Q: What does r2SCAN+rVV10//rev-vdW-DF2 give for the reaction Ti(N(CH3)2)2Cl2* → Ti(CH3NCH2)(N(CH3)2)Cl2* + H* on Al-terminated γ-TiAl(110) (remark: this method puts whole depositions too far uphill; the slab's lower magnetic state isn't used)?
A: The ΔE<sub>rxn</sub> (species adsorbed separately) is -0.02 eV.